When K₂CdSnO₄ (C2) is calculated with r2SCAN, the volumetric mass density is 4.36 g/cc, the ΔE vs. competing phases is 44 meV/atom and the E_coh is 3.78 eV/atom.
We ran r2SCAN on Ba₄Co₂O₉ (P3̄m1) and found that its volumetric mass density is 6.05 g/cc, its ΔE vs. competing phases is 174 meV/atom and its E_coh is 4.87 eV/atom.
When LuSnSbO₆ (P312) is calculated with r2SCAN, the volumetric mass density is 7.42 g/cc, the ΔE vs. competing phases is 31 meV/atom and the E_coh is 5.35 eV/atom.
We ran r2SCAN+U on Ba₃Fe₂TeO₉ (P6₃mc) and found that its volumetric mass density is 6.40 g/cc and its ΔE vs. competing phases is -41 meV/atom.
We ran r2SCAN on BaIn₂P₂ (P2₁/m) and found that its volumetric mass density is 5.13 g/cc, its ΔE vs. competing phases is -16 meV/atom and its E_coh is 3.49 eV/atom.
We ran r2SCAN on ScTi (P6̄m2) and found that its volumetric mass density is 3.69 g/cc, its ΔE vs. competing phases is 122 meV/atom, its E_coh is 4.23 eV/atom and its total DOS at the Fermi energy is 1.13 per eV per atom.
We ran r2SCAN on CuInSeS (Cc) and found that its volumetric mass density is 5.26 g/cc, its ΔE vs. competing phases is 2 meV/atom and its E_coh is 3.54 eV/atom.
When Cu3GaTe4 (Pmn21) is calculated with r2SCAN+rVV10, the volumetric mass density is 6.25 g/cc, the ΔE vs. competing phases is 18 meV/atom, the E_coh is 3.36 eV/atom and the total DOS at the Fermi energy is 0.55 per eV per atom.
We ran r2SCAN on CaBi₂Se₄ (Pnma) and found that its volumetric mass density is 6.41 g/cc, its ΔE vs. competing phases is 53 meV/atom and its E_coh is 3.31 eV/atom.
We ran r2SCAN on Pu₂ZnGa₃ (P6₃/mmc) and found that its volumetric mass density is 10.94 g/cc, its ΔE vs. competing phases is 18 meV/atom, its E_coh is 3.23 eV/atom and its total DOS at the Fermi energy is 0.79 per eV per atom.
We ran r2SCAN+rVV10 on CsMg₄Sb₂P (P4/mmm) and found that its volumetric mass density is 3.61 g/cc, its ΔE vs. competing phases is 49 meV/atom and its E_coh is 2.82 eV/atom.
When LiGe₂N₃ (Cmc2₁) is calculated with optB86b-vdW, the volumetric mass density is 4.80 g/cc and the ΔE vs. competing phases is -123 meV/atom.